DFT results

* Nb3TaSe8, free-standing 2D crystal: SevenNet-0 (machine-learned potential) (remark: doubtful: the cell and its end members may not have kept one structure) enthalpy of mixing from the two-dimensional end members TaSe2 and NbSe2 of the same structure type -2.177 meV per atom